RaCd₃₀S₃₁ in R-3
functional: DFT-PBEsol
volume: 20.1 Å³/atom

Ti₄GaC₂ in R-3m
functional: DFT-r2SCAN
density: 4.58 g/cm³
energy above competing phases: 266 meV/atom
cohesive energy: 5.83 eV/atom
states at Fermi level: 0.62 per eV per atom

Cu3PS4 in Pmn21
functional: DFT-HSE06
theoretical least direct gap: 2.35 eV

Sr₄ON in P2/m, (10-2)-oriented surface
functional: DFT-r2SCAN
surface energy: 0.51 J/m2

Ca₃Hg₃Sb₄ in I-43d
functional: DFT-r2SCAN
density: 7.29 g/cm³
energy above competing phases: 58 meV/atom
cohesive energy: 2.39 eV/atom

Ba6Mo5O20(BO3) in P-1
functional: r2SCAN+U
formation energy: -2.64 eV/atom

GaAlO₃ in Pna2₁
functional: DFT-r2SCAN
density: 5.46 g/cm³
energy above competing phases: 87 meV/atom
cohesive energy: 5.60 eV/atom

CoMnN₂ in I-42d
functional: DFT-r2SCAN
volume: 10.3 Å³/atom

K4ZnO3 in P-1, (101) surface
functional: DFT-r2SCAN
surface energy: 0.40 J/m2

Ru₅Al₆ in Immm
functional: DFT-r2SCAN
density: 7.07 g/cm³
energy above competing phases: 108 meV/atom
cohesive energy: 5.45 eV/atom
states at Fermi level: 0.62 per eV per atom

4H-BaRuO3 in P63/mmc
functional: DFT-r2SCAN
bulk modulus: 109 GPa

Ca₃WO₆ in R3
functional: HSE06, of the electrons alone, at long wavelengths
birefringence: 0.023
refractive index: 1.907

Y₂Ru₂Sn in Immm
functional: DFT-r2SCAN
theoretical band gap: 0.00 eV

Ta₅C₄N in I4/m, anion: N
functional: DFT-r2SCAN
energy of hydrolysis to NH3: -1.04 eV per H₂O

Ti13Ir4Pd15N6 in Pm-3m, (111) surface
functional: DFT-PBEsol
surface energy: 2.25 J/m2

T2-MgAl₂C₂
functional: DD-r2SCANH
theoretical band gap: 2.84 eV

CdAl4O7 in C2/c, neutral O vacancy
functional: DFT-r2SCAN
change of the net moment by a vacancy: 0.00 μB

Ba₂AlTaO₆ in P-3m1
functional: DFT-HSE06
formation energy: -3.10 eV/atom

Cd₆(SH)S₅Cl in P2₁/m
functional: HSE06+D3
net magnetic moment: 0.00 μB/atom

AcAl2 in Imma
functional: DFT-r2SCAN
net magnetic moment: 0.00 μB/atom

Y₂Zr₂O₇ pyrochlore
functional: r2SCAN, of the electrons alone, at long wavelengths
birefringence: 0.000
refractive index: 2.090

MnNi5Ge3 in P63/mcm
functional: DFT-r2SCAN
formation energy: -0.24 eV/atom

Sr₁₁CaGdBi₁₁Cu₁₂S₃₆ in Pm
functional: DFT-r2SCAN
remark: the magnetic order is undecided
largest atomic moment: 6.95 μB
magnetisation: 0.05 T
lead of parallel spins over the best other order: 0.0 meV per magnetic atom

Cu₁₃Be₃Ge₂ in P-6m2, (11-20)-oriented surface
functional: DFT-r2SCAN
work function: 4.62 eV